{"compound": "the gas-phase dissociative ionization e⁻ + SiMe2(OSiMe3) → SiMe2⁺ + OSiMe3 + 2 e⁻", "method": "ωB97M-V//ωB97X-D3(BJ)", "remark": "not checked against measurements", "thermodynamic threshold (T = 0 K) [eV]": 12.15}
{"compound": "p(2×1)-O/Mo(110) (0.5 ML, threefold hollow)", "system": "Si atom (bonded to O and 3 C) of intact adsorbed SiMe3(OMe), coverage 0.89 per nm²", "method": "RPBE ΔSCF on r²SCAN+rVV10 geometries", "remark": "its lab check passed, but had no case like this; at best metastable, as a reacted form is lower; the hole is probably overscreened in this small cell", "Si 2p3/2 BE (vs. EF, one-point calibration to experiment) [eV]": 101.35}
{"compound": "Ruddlesden-Popper Ca2HfO4", "system": "(001) film at 0% biaxial strain, space group Pbca", "method": "HSE06 on r²SCAN+rVV10 geometries", "remark": "not checked against measurements", "computed bandgap [eV]": 6.1}
{"compound": "non-crystalline Al2O3", "system": "one H2 molecule, at one cell's bottleneck, in a ring of 6 Al and 6 O atoms, centred 1.62 Å from the nearest atom of the undisturbed glass, closest contact H to Al 1.91 Å", "method": "r²SCAN+rVV10", "remark": "not checked against measurements; a learned potential made the glass", "gas permeation barrier, taken as the maximum insertion energy along the easiest path through the glass with respect to the free gas [eV]": 2.64, "diffusion barrier (highest point on the lowest-barrier path through the glass, relative to the lowest-energy site) [eV]": 2.64, "ΔZPE (permeation barrier) [eV]": 0.23}
{"compound": "the gas-phase reaction Rh(EtCp)(CO)2 → Rh(CO)2 + EtCp", "method": "PBE0-D3(BJ)", "remark": "not checked against measurements", "ΔrH(298 K) [kJ mol⁻¹]": 357.4, "ΔrS at 298 K, 1 bar [J/(mol K)]": 207}
{"compound": "the reaction HF* → F* + H* on Co/Si-terminated CoSi(100)", "method": "harmonic transition-state theory on rev-vdW-DF2", "remark": "this method missed its lab check on barriers", "200 °C forward rate constant, log10(k/s⁻¹)": 8.3, "300 °C forward rate constant, log10(k/s⁻¹)": 8.8, "400 °C forward rate constant, log10(k/s⁻¹)": 9.3, "log10(k_rev/s⁻¹) at 300 °C, per site at unit coverages": 0.1, "log10 of the reactive uptake coefficient per gas-surface collision at T = 300 °C": -3.1}
{"compound": "amorphous In-Ga-Zn oxide (In:Ga:Zn = 5:1:6)", "system": "9 non-hydroxyl O atoms (those within 4 Å of the defect) at interstitial H (charge +1; as a hydroxyl; nearest metals In at 2.6 Å, In at 2.6 Å, In at 2.7 Å, In at 2.8 Å and Zn at 3.5 Å)", "method": "r2SCAN", "remark": "not checked against measurements; a learned potential made the glass; includes a lasting rearrangement of the glass; without the cell's charged background, about 0.2 eV higher per unit of positive charge", "mean O 1s ΔBE (initial state, same atoms, defective minus defect-free) [eV]": 0.00}
{"compound": "hydroxylated α-cristobalite SiO2(101) (4.9 OH/nm², single silanols)", "system": "etch step (*O)SiF3 + CF4(g) → *OCF3 + SiF4(g) (CF4 breaking the last Si-O back bond; once the site has reacted with 2 HF), 1.63 nm² cell", "method": "transition-state theory on rev-vdW-DF2//r²SCAN+rVV10", "remark": "r2SCAN+rVV10 missed its lab check on barriers", "log10 of the elementary-step rate per free surface site in s⁻¹ from the gas at p = 1 Torr and T = 25 °C": -47.9, "log10 of the elementary-step rate per free surface site in s⁻¹ from the gas at p = 1 Torr and T = 250 °C": -27.3, "log10 of the elementary-step rate per free surface site in s⁻¹ from the gas at p = 1 Torr and T = 600 °C": -16.1, "decadic logarithm of the barrier-crossing rate constant in s⁻¹ from the adsorbed state at 25 °C": -39.5}